Computed values

CaPbSn₂O₆ (P4/mmm, No. 123) was studied in r2SCAN (remark: doubtful), where its reciprocal of the direction-averaged inverse hole effective mass equals 1.701 m0. W2MoS9 (Cmmm) was studied in PBE, where its N(E) within ~0.4 eV of EF equals 0.580 states/eV per atom. FeCo₃ (Pmm2, No. 25) ((010) biaxial strain, ε = -2%) was studied in PBE, where its N(E) within ~0.2 eV of EF equals 1.083 states/eV per atom, its average electron speed at the Fermi level equals 2.283 10⁵ m/s, its spin polarization near the Fermi level equals -69.97 %, its maximum local spin moment equals 2.487 μB, its elastic strain energy equals 12.68 meV per atom and its average in-plane stress (tensile positive) equals -9.673 GPa. Measurements on Ga (C2/c) find a band gap of 0 eV (β, a metal, no gap). Within WC, beta-gallium is found to have a computed electronic band gap of 0.00 eV. Within B3LYP, In₃PSb₂ (I4̄m2, No. 119) ((001) biaxial strain, ε = +0.5%) is found to have a computed smallest direct gap of 0.326 eV. Within PBE, PbTiSe3 (Amm2) is found to have a D_calc of 5.811 g/cm³, an average nearest-neighbor distance of 2.498 angstrom, an a-axis length of 4.860 angstrom, a lattice parameter b of 7.178 angstrom, a lattice parameter c of 8.060 angstrom and a mean first-shell distance ⟨R⟩ for the Se site of 2.449 angstrom. HfZrN₂ (P6̄m2, No. 187) ((101̄0) biaxial strain, ε = +0.75%) was studied in PBEsol, where its atomic volume equals 11.7 Å^3/atom. Within PBEsol, SrFe₂P₄O₁₄ (P1̄, No. 2) ((001)-layered antiferromagnetic order) is found to have a magnetic moment of 0.00 μB per atom.